Computed values

HSE06-D3//r2SCAN+rVV10 predicts that SiMe3(NMe2) adsorbed on hydroxylated α-Al2O3(0001), with 15.3 bridging OH per nm² (molecular adsorption, coverage 0.73 nm⁻²) (remark: not checked against measurements) has a ΔE_ads (negative means binding) of -0.90 eV.
HSE06-D3//r2SCAN+rVV10 predicts that XeF2 adsorption on OH- and H-covered Si(100)-2×1, one OH and one H per dimer, all OH on the same side of the row (molecular adsorption, coverage 0.85 nm⁻²) (remark: not checked against measurements; at best metastable, as a reacted form is lower in r2SCAN+rVV10) has a ΔE_ads (negative means binding) of -0.45 eV.
RPBE//rev-vdW-DF2 predicts that O2* on CH2CHCHCH2-precovered Ru(0001), 2.0 CH2CHCHCH2 nm⁻² (slab cell with a surface area of 1.02 nm²) (remark: the same calculation in rev-vdW-DF2 missed its lab check on clean surfaces; an adsorbed state may be short-lived) has a binding energy to the surface (negative if bound) of -1.46 eV.
r2SCAN+rVV10 gives Mn2(CO)10 adsorbed on hydroxylated α-cristobalite SiO2(101) with 4.9 single Si–OH groups per nm² (molecular adsorption, coverage 0.61 nm⁻²) (remark: this method missed its lab check) a ΔE_ads (negative means binding) of -0.70 eV.
r2SCAN+rVV10 predicts that SiF4 adsorbed on bare Cu2O(111) (coverage 0.81 per nm², intact) (remark: not checked against measurements; distant slab atoms move, so it may depend on the cell's size; the surface is metastable, as it has a lower form) has a ΔE_ads (negative means binding) of -0.92 eV.
HSE06-D3//r2SCAN+rVV10 predicts that MoCl5(ads) on a-HfO2, OH site density 6.7 /nm² (molecular adsorption, coverage 0.84 nm⁻²) (remark: not checked against measurements; one small patch, and a learned potential made the glass; a bond of the surface opens) has a ΔE_ads (negative means binding) of -3.06 eV.
optB88-vdW//rev-vdW-DF2 gives Si(CH3)3(N(C(CH3)(NCH(CH3)2))(CH(CH3)2)) adsorbed on Cu(111) (remark: the same calculation in rev-vdW-DF2 missed its lab check) a binding energy to the surface (negative if bound) of -1.10 eV and an E_form using CH4, NH3, SiH4 and H2 gases as references of 6.00 eV.
HSE06-D3//r2SCAN+rVV10 predicts that C2H4 adsorbed on amorphous Si3N4 with 4.3 NH2 and 4.3 NH per nm² (coverage 0.86 per nm², intact) (remark: not checked against measurements; one small patch, and a learned potential made the glass; the surface is metastable, as it has a lower form; at best metastable, as a reacted form is lower in r2SCAN+rVV10) has a ΔE_ads (negative means binding) of -0.38 eV.
rev-vdW-DF2//r2SCAN+rVV10 gives atomic F adsorbed on bare anatase TiO2(101) (areal density of adsorbates: 0.86 nm⁻²) (remark: not checked against measurements) a ΔE_ads (negative means binding) of -2.05 eV and a ΔE_ads relative to ½ F2(g) of -0.87 eV.
vdW-DF2 predicts that N2 adsorbed on Mo(110), with half a layer of O in threefold hollows (2×1) (coverage 0.89 per nm², intact) (remark: not checked against measurements) has a ΔE_ads (negative means binding) of -0.12 eV.
r2SCAN+rVV10 gives atomic Cl adsorbed on 4H-SiC(0001), with one OH on each top Si atom (areal density of adsorbates: 1.02 nm⁻²) (remark: not checked against measurements; a self-trapped state could be lower; the gap nearly closes, so it's sensitive to the cell and method; an idealized termination) a ΔE_ads (negative means binding) of -0.39 eV and a ΔE_ads relative to ½ Cl2(g) of 0.92 eV.
rev-vdW-DF2 gives Si2Cl6 on Si-terminated CoSi2(111) (remark: this method missed its lab check) a binding energy to the surface (negative if bound) of -0.49 eV and a reaction energy to form it from the gases HCl, SiH4 and H2 of -5.24 eV.
r2SCAN+rVV10//rev-vdW-DF2 predicts that Zn(C2H5)Cl adsorbed on the Ir (111) facet (remark: the same calculation in rev-vdW-DF2 missed its lab check; a bond is so stretched that an adsorbate may be little more than its pieces; some starts fell apart, so it may be short-lived) has a binding energy to the surface (negative if bound) of -1.94 eV and an E_f (vs. Zn(s), CH4(g), HCl(g), H2(g)) of -0.41 eV.
r2SCAN+rVV10//rev-vdW-DF2 predicts that NiAl(110) slab with Al/Ni termination carrying adsorbed Al(N(CH3)2)F2 (remark: the same calculation in rev-vdW-DF2 missed its lab check) has a binding energy to the surface (negative if bound) of -2.60 eV and a formation energy referenced to solid Al and gas-phase CH4, NH3, HF and H2 of -3.39 eV.
rev-vdW-DF2 predicts that SOCl2 adsorbed on the clean RuAl(110) surface (molecular adsorption, coverage 1.00 nm⁻²) (remark: the same calculation in r2SCAN+rVV10 missed its lab check; partly dissociated, with a bond stretched by over 18%; at best metastable, as a reacted form is lower in r2SCAN+rVV10) has a ΔE_ads (negative means binding) of -2.88 eV.